With optB88-vdW//rev-vdW-DF2, we obtain for CH3NH(ads) → CH3(ads) + NH(ads) on W(110) (remark: not checked against measurements) a surface reaction energy ΔE, each adsorbate in its own cell of -1.29 eV.
With r2SCAN+rVV10, we obtain for the reaction Mo(MeCp)(CO)2(NO) → O* + C8H7MoNO2* (Mo(MeCp)(CO)2(NO) = dicarbonyl(methylcyclopentadienyl)(nitrosyl)molybdenum) at a full inhibitor layer of bis(dimethylamino)dimethylsilane (bound by SiMe2(NMe2)2 → SiC6H17N2* + ½ H2; 2.0 per nm²) on bare (110) face of molybdenum (1.54 nm² surface unit cell) (remark: not checked against measurements; a spectator ligand has slipped on or left its metal; the inhibitors move aside, over an unknown barrier) an energy of the adsorbed products relative to the separated reactants of -3.31 eV.